Calculated properties

Q: What does r²SCAN-D4//ωB97X-D3(BJ) give for gaseous SiMe(NH2) (name: amido(methyl)silicon) (remark: not checked against measurements)?
A: The vertical ionization energy is 8.10 eV and the adiabatic ionization energy is 7.65 eV.

Task: estimate the PBE0-D3(BJ)//ωB97X-D3(BJ) result for gaseous MoCl(NMe2) (name: chloro(dimethylamido)molybdenum) (remark: not checked against measurements).
Answer: vertical ionization energy 7.49 eV, adiabatic ionization energy 6.86 eV and vertical electron affinity 0.54 eV

Q: What does PBE0-D3(BJ)//ωB97X-D3(BJ) give for gaseous SiH(NMe2)3 (name: tris(dimethylamino)silane (3DMAS)) (remark: not checked against measurements)?
A: The vertical ionization energy is 7.39 eV and the adiabatic ionization energy is 7.11 eV.

Task: estimate the PBE0-D3(BJ)//ωB97X-D3(BJ) result for gaseous Al(SH)2 (name: bis(sulfanyl)aluminium) (remark: not checked against measurements).
Answer: vertical ionization energy 8.07 eV, adiabatic ionization energy 7.24 eV, vertical electron affinity 1.43 eV, adiabatic electron affinity 1.88 eV and anion vertical detachment energy 2.22 eV

Q: What does B2GP-PLYP-D3(BJ)//ωB97X-D3(BJ) give for gaseous Sn(SiH3)2 (name: bis(silyl)tin) (remark: not checked against measurements)?
A: The vertical ionization energy is 8.23 eV, the adiabatic ionization energy (the cation is rearranged) is 7.37 eV, the vertical electron affinity is 1.68 eV, the adiabatic electron affinity is 1.85 eV and the anion vertical detachment energy is 1.97 eV.

Task: estimate the CCSD(T)//ωB97X-D3(BJ) result for gaseous GaH2F (name: fluorodihydridogallium).
Answer: vertical ionization energy 11.90 eV

Q: What does ωB97M-V//ωB97X-D3(BJ) give for gaseous La(NH2)2 (name: diamidolanthanum) (remark: not checked against measurements)?
A: The vertical ionization energy is 4.89 eV, the adiabatic ionization energy is 4.77 eV, the vertical electron affinity is 0.62 eV, the adiabatic electron affinity is 0.64 eV and the anion vertical detachment energy is 0.66 eV.

Task: estimate the CCSD(T)//ωB97X-D3(BJ) result for gaseous HfF(OH)3 (name: fluorotrihydroxohafnium) (remark: not checked against measurements).
Answer: vertical ionization energy 11.70 eV and adiabatic ionization energy 11.11 eV

Q: What does ωB97M-V//ωB97X-D3(BJ) give for gaseous TiF3(NH3) (name: amminetrifluorotitanium) (remark: not checked against measurements)?
A: The vertical ionization energy is 7.99 eV, the adiabatic ionization energy is 7.31 eV and the vertical electron affinity is 0.01 eV.

Q: What does ωB97M-V//ωB97X-D3(BJ) give for gaseous RhMe(CO) (name: carbonyl(methyl)rhodium) (remark: not checked against measurements)?
A: The vertical ionization energy is 7.81 eV, the adiabatic ionization energy is 7.66 eV, the vertical electron affinity is 0.27 eV, the adiabatic electron affinity is 1.40 eV and the anion vertical detachment energy is 2.13 eV.

Q: What does ωB97M-V//ωB97X-D3(BJ) give for gaseous VCl3I (name: trichloroiodovanadium) (remark: not checked against measurements; unsure, as CCSD(T) disagrees; the double hybrid and the other functionals disagree)?
A: The vertical ionization energy is 9.38 eV.

Task: estimate the r²SCAN-D4//ωB97X-D3(BJ) result for gaseous BH3(NCMe) (name: (acetonitrile)trihydridoboron) (remark: not checked against measurements).
Answer: vertical ionization energy 9.96 eV, adiabatic ionization energy 8.58 eV, adiabatic electron affinity 0.23 eV and anion vertical detachment energy 1.45 eV

Task: estimate the ωB97M-V//ωB97X-D3(BJ) result for gaseous W(PF3)3 (name: tris(trifluorophosphine)tungsten) (remark: not checked against measurements).
Answer: vertical ionization energy 8.54 eV, adiabatic ionization energy 7.97 eV, vertical electron affinity 2.00 eV, adiabatic electron affinity 2.20 eV and anion vertical detachment energy 2.36 eV

Q: What does PBE0-D3(BJ)//ωB97X-D3(BJ) give for gaseous HfH(vinyl)3 (name: hydridotrivinylhafnium) (remark: not checked against measurements)?
A: The vertical ionization energy is 9.29 eV, the adiabatic ionization energy (the cation is rearranged) is 6.36 eV, the adiabatic electron affinity (the anion is rearranged) is 0.43 eV and the anion vertical detachment energy (the anion is rearranged) is 0.67 eV.

Q: What does PBE0-D3(BJ)//ωB97X-D3(BJ) give for gaseous Ru(CO)2(CNMe) (name: dicarbonyl(methyl isocyanide)ruthenium) (remark: not checked against measurements)?
A: The vertical ionization energy is 6.56 eV, the adiabatic ionization energy is 6.47 eV, the vertical electron affinity is 0.80 eV, the adiabatic electron affinity is 1.27 eV and the anion vertical detachment energy is 1.89 eV.

Task: estimate the r²SCAN-D4//ωB97X-D3(BJ) result for gaseous Se2 (name: diselenium) (remark: not checked against measurements).
Answer: vertical ionization energy 9.02 eV, adiabatic ionization energy 9.00 eV, vertical electron affinity 1.65 eV and anion vertical detachment energy 1.89 eV